DFT results

2H delafossite GaCuO2, neutral missing Cu atom (v_Cu), 32-atom cell, from the pure elements by GGA-PBE -> formation energy 0.95 eV
Ge2SbGaTe5 in P3m1 by rVV10 -> DOS within ~0.4 eV of EF 0.400 states/eV per atom
Ta4CuPt3Al8 in Immm by GGA-PBE -> mean bond length at the Pt site for 12-fold coordination 2.819 Å
(11-20)-oriented NbMoN2 surface in P-6m2, 4.4 Å film by GGA-PBEsol -> DOS within ~0.2 eV of EF 0.681 states/eV per atom
ordered Ga0.5In0.5As in P3m1, substitutional Cd impurity at the In site (Cd_In) (site 1 of 2), 1 in 8 by DFT-LDA -> substitution energy E_sub 0.57 eV
(1 1 0)-oriented ordered PbS0.5Se0.5 surface in P4/mmm, 11.9 Å film by PET-OMat-S (machine-learned potential) -> surface energy σ 0.12 J m⁻²
2H-SnS2 in P-3m1, substitutional Sb impurity at the Sn site (Sb_Sn), 1 in 9 by GGA-PBE -> calculated HOMO-LUMO gap 0.000 eV
Mg2AlNbO6 in R3 by DFT-LDA -> lattice constant a 5.008 Å, c-axis length 13.68 Å
Cs2SnI6 in Fm-3m, (111) surface, 20.9 Å film by PBE0@PBE -> calculated lowest direct band-gap energy E_dir 1.827 eV
ordered In0.5Ga0.5Se in R3m by r2SCAN+D4 -> calculated lowest direct band-gap energy E_dir 0.770 eV
Sn2SiGeO8 in C2 by SevenNet-0 (machine-learned potential) -> volume per atom 17.6 Å3/atom
Mo, thin film exposing the (110) face, about 9 Å thick, with W for the outermost Mo by GGA-PBE -> electron work function 4.85 eV